First-principles data

crystal, space group, system, functional, remark, result, experiment
SrC2, I4/mcm, -, DFT-r2SCAN, -, ΔEf 0.11 eV/atom, SrC2 (I4/mmm): formation enthalpy = -18 kcal/mol (298 K)
La2Be2GeSi, P-6m2, (0001) surface, DFT-r2SCAN, -, E_surf 1.48 J m⁻², -
PdTiO4, I-4m2, (112)-oriented surface, DFT-r2SCAN, -, E_surf 1.07 J m⁻², -
La2O2(N2)(NO3)2, C2/m, -, r2SCAN+U, -, mean atomic volume 14.8 Å3/atom, -
Hf2Mn4Al3C3, Cmcm, -, DFT-r2SCAN, -, bulk elastic modulus 131 GPa, -
CaCoCrVSe6, C2, -, DFT-r2SCAN, the magnetic order is undecided, net spin moment 0.40 μ_B/atom, -
K2ReCl2F4, I4/mmm, -, DFT-r2SCAN, -, net spin moment 0.00 μ_B/atom, -
Mg5Ni2O8, I4/mmm, -, r2SCAN+U, -, modulus of rigidity (G) 86 GPa; elastic modulus (E) 217 GPa, -
La2Si2O7, C2/c, -, DFT-HSE06, -, calculated smallest direct gap 6.16 eV; volumetric mass density 5.23 g cm⁻³; energy above the convex hull of competing phases 49 meV/atom, "La2Si2O7 (monoclinic, P21/c): density = 4.85 g/cm³"
AuSiAs, R3m, -, r2SCAN+rVV10, -, net spin moment 0.00 μ_B/atom, -
Sc3Si4Bi3, P-62m, -, r2SCAN+rVV10, -, calculated band gap Eg 0.00 eV, -
Cu2FeF6, P1, -, r2SCAN+U, -, ΔEf -2.04 eV/atom, -
Au2AgGa, Pmc21, -, DFT-r2SCAN, -, net spin moment 0.00 μ_B/atom, -
K3As, P63/mmc, -, r2SCAN+rVV10, -, ΔEf -0.47 eV/atom, formation enthalpy = -186.2 kJ/mol (298 K)
CoNi, P-6m2, -, DFT-r2SCAN, -, net spin moment 1.27 μ_B/atom, "Co0.5Ni0.5 (alloy, fcc, Fm-3m): saturation moment per atom = 1.173 μB (298 K)"
ZnGaPO, P21, -, r2SCAN+rVV10, -, mean atomic volume 16.0 Å3/atom, -